{"compound": "clean tungsten (110) surface", "system": "reaction MoCl5 → MoCl4* + Cl* at a full inhibitor layer of imidazole (bound by imidazole → C3H3N2* + ½ H2; 6.1 per nm²), 1.48 nm² cell", "method": "r2SCAN+rVV10", "remark": "the inhibitors move aside, over an unknown barrier", "Bader partial charge on the reacting W atom in the transition-state structure [e]": 0.28, "Bader partial charge on the reacting Mo atom in the transition-state structure [e]": 1.64, "Bader partial charge on the reacting Cl atom in the transition-state structure [e]": -0.69}